First-principles data

| Formula | Case | Functional | Remark | Vertical optical ionization energy, hole to the valence band, initial charge state +4 [eV] |
|---|---|---|---|---|
| A-lanthanum oxide | Mn atom occupying a La lattice site (Mn<sub>La</sub>), net spin 2 μB at charge +4 and 1 μB at charge +3 | HSE06 | the spin is unsure; may be a broken-symmetry spin state; the host also self-traps holes; such energies were too low in their lab check | 1.58 |